First-principles data

Within r2SCAN meta-GGA, TaNCl [P21/m] (wavelength: 633, thickness: 10) is found to have a spectral reflectance at 633 nm of 29 %, a −ε_1/ε_2 at 633 nm of 0.00, a perceptual lightness L* of 62, an a* value of -1, a CIE b* of -1 and a C* (CIE L*C*h) of 1.
CaNi2Ge2 [I4/mmm] was studied in r2SCAN meta-GGA, where its spectral reflectance at 633 nm equals 44 %.